Computed values

formula, space group, method, non-polar reference's energy above the crystal [meV/atom]
barium ruthenate, P3m1, r²SCAN, 219